Simulation summary

compound; system; theory; remark; result
O vacancy with added NH near the a-Al2O3/a-InGaZnO4 interface; d_int = 0.2 Å (in a-InGaZnO4, from interface #1); r2SCAN; "one site in one model; the glass itself may hold the carrier; the passivant doesn't stay bonded at the defect; the defect moves or rebonds away from this site; includes a wider rearrangement of the stack; an unsure charge correction; the same calculation in HSE06 missed its lab check"; "transition level above valence band of amorphous InGaZnO4 (+5/+3) 0.83 eV; transition level above valence band of amorphous InGaZnO4 (+3/0) 0.83 eV"
O + IrH(CO)4 → OH + Ir(CO)4 (abstraction, gas phase); -; transition-state theory with Eckart tunneling on PBE0-D3(BJ)//ωB97X-D3(BJ); "not checked against measurements; overstated, as the saddle lies below the reactants; strong spin-orbit coupling is left out"; "log10 of the rate constant in cm³ molecule⁻¹ s⁻¹ (100 °C, high-pressure limit) -10.4; log10 of the rate constant in cm³ molecule⁻¹ s⁻¹ (200 °C, high-pressure limit) -10.6; log10 of the rate constant in cm³ molecule⁻¹ s⁻¹ (300 °C, high-pressure limit) -10.8; log10 of the rate constant in cm³ molecule⁻¹ s⁻¹ (400 °C, high-pressure limit) -10.9"